DFT results

With HISS+SOC, we obtain for Bi2 O8 Sr3 [R-3m, no. 166] (lattice fixed to that of Sr3V2O8) a calculated smallest direct gap of 4.025 eV.

Calculations on B4 Mo3 [Immm, no. 71] with r2SCAN-L yield a formation energy of -0.38 eV/atom.

With DFT (LDA), we obtain for TiS [P63/mmc] a lowest optical phonon at the zone centre (negative if imaginary) of 263.0 cm⁻¹.

Calculations on Ag2 Al1 Ba1 [R-3m, no. 166] with PET-MAD-S 1.6 (machine-learned potential) yield a lowest optical phonon at the zone centre (negative if imaginary) of 61.02 cm⁻¹.